normally bonded Si-Si pair close to the interface in SiO₂-on-Si(001) model 3, 1.6 Å into the Si from interface 1, total charge 0, reaction: Si-Si + H2S → Si-SH + H-Si; HSE06 + transition-state theory with a kT/h prefactor (remark: one path at one site in one model; an end point may not be fully relaxed; more than one step, with one saddle converged; not checked against measurements); log10 of the zero-point-corrected forward rate per second (at 125 °C): -13.6; log10 of the zero-point-corrected forward rate per second (at 400 °C): -2.5
O vacancy near the HfO₂/SiO₂/Si₀.₇₅Ge₀.₂₅(001) interface (Si₀.₇₅Ge₀.₂₅ strained to Si), 0.7 Å into the amorphous SiO2 from interface 1, the upper (001) face of Si0.75Ge0.25 against SiO2, total charge 0, reaction: Si-Si + HF → Si-F + H-Si; RPBE + transition-state theory with a kT/h prefactor (remark: one path at one site in one model; not checked against measurements); log10 of the zero-point-corrected forward rate per second (at 125 °C): 0.6; log10 of the zero-point-corrected forward rate per second (at 400 °C): 5.8
O vacancy near the nitrided SiO₂/4H-SiC interface (polar faces), 0.6 Å into the amorphous SiO2 from interface 2, the C face, (000-1), of 4H-SiC against nitrided SiO2, total charge 0, reaction: Si-C + H2 → Si-H + H-C; HSE06 + transition-state theory with a kT/h prefactor (remark: one path at one site in one model; the reactants have a lower arrangement; not checked against measurements); log10 of the zero-point-corrected forward rate per second (at 125 °C): -11.7; log10 of the zero-point-corrected forward rate per second (at 400 °C): -1.4
germanium dangling bond back-bonded to three germanium atoms near the interface of GeO₂ with Ge(001), 1.5 Å into the Ge from interface 2, total charge 0, reaction: Ge-H → H in one of that atom's back bonds; HSE06 + transition-state theory with a kT/h prefactor (remark: one path at one site in one model; not checked against measurements); log10 of the zero-point-corrected forward rate per second (at 125 °C): -5.4; log10 of the zero-point-corrected forward rate per second (at 400 °C): 2.3; log10 of the zero-point-corrected reverse rate per second (at 125 °C): 8.8; log10 of the zero-point-corrected reverse rate per second (at 400 °C): 10.7